CuAl2 (space group I4/mcm), free-standing 1.1 nm thick (100) film, 11 atomic layers, both faces Al-terminated and cut 1.09 Å above the next Al layer, with 3.5 H atoms/nm² adsorbed in an ordered layer on the top face, 300 K, current along [010]; RPBE on rescaled r²SCAN geometries (remark: not checked against measurements; partly reconstructed from the ideal cut); Sharvin conductance per unit width: 9.64 G₀/nm; ballistic conductance per unit area: 0.666 ×10¹⁵ S/m²; conductance per unit cross section relative to bulk in the ballistic limit: 0.706; CRTA conductivity divided by the bulk value at identical τ: 0.533; ballistic conductance ratio G/G_clean (same crystallographic direction): 0.756
NiSi (space group #62), self-supporting film (orientation (100), thickness 1.28 nm), atomic layers: 20, termination: Si on Ni (both surfaces), as-cut outer layer spacing: 0.87 Å, adsorbate: N (ordered, top surface), coverage: 5.4 atoms/nm², temperature: 300 K, current direction: [010]; PBEsol on rescaled r²SCAN geometries (remark: not checked against measurements; partly reconstructed from the ideal cut; functionals differ widely on its moments); ballistic conductance per unit width for a Fermi level shift of -0.2 eV: 8.99 G₀/nm; ballistic conductance per unit width for a Fermi level shift of -0.1 eV: 9.23 G₀/nm; ballistic conductance per unit width for a Fermi level shift of +0.1 eV: 9.09 G₀/nm; ballistic conductance per unit width for a Fermi level shift of +0.2 eV: 8.87 G₀/nm
Pt₂Si (space group #139), self-supporting film (orientation (112), thickness 1.83 nm), 9-layer slab at 300 K, current in the [11̄0] direction; r2SCAN meta-GGA (remark: not checked against measurements); ballistic conductance per unit width for a Fermi level shift of -0.2 eV: 7.87 G₀/nm; ballistic conductance per unit width for a Fermi level shift of -0.1 eV: 7.91 G₀/nm; ballistic conductance per unit width for a Fermi level shift of +0.1 eV: 8.87 G₀/nm; ballistic conductance per unit width for a Fermi level shift of +0.2 eV: 9.25 G₀/nm
TiSi2 (space group Cmcm), free-standing 1.58 nm thick (010) film, 11 atomic layers, both faces Si-terminated and cut 1.99 Å above the next Ti layer, 300 K, current along [100]; RPBE on rescaled r²SCAN geometries (remark: not checked against measurements); ballistic conductance per unit width for a Fermi level shift of -0.2 eV: 13.2 G₀/nm; ballistic conductance per unit width for a Fermi level shift of -0.1 eV: 11.9 G₀/nm; ballistic conductance per unit width for a Fermi level shift of +0.1 eV: 9.74 G₀/nm; ballistic conductance per unit width for a Fermi level shift of +0.2 eV: 9.69 G₀/nm